Simulation summary

With HSE with spin-orbit coupling, exact exchange interpolated by composition, we obtain for GaIn3As4 at −1% strain a height of the lowest X or L valley of 0.594 eV.
Calculations on SnSe-based alloy (SnS fraction: 30%, dopant: Na, doping level: 10^18.3/cm³, growth temp.: 300 °C, anion share: 1) with r²SCAN yield a log10 of the holes per cm³ of 19.39, an acceptor level of 0.00115 eV and a supersaturation of -0.288 eV.